Crystal	Case	Theory	Remark	Trap level E_t(+1/0) above E_V of monoclinic HfO₂ [eV]	Trap level E_t(0/-1) above E_V of monoclinic HfO₂ [eV]
C on Hf's site near the interface of monoclinic HfO2(001) on amorphous SiO2	interface 2 + 0.4 Å into m-HfO₂, 7 oxygen neighbours	HISS	one site in one model; a metastable level in HSE06; includes a wider rearrangement of the stack; the same calculation in HSE06 missed its lab check	1.54	6.18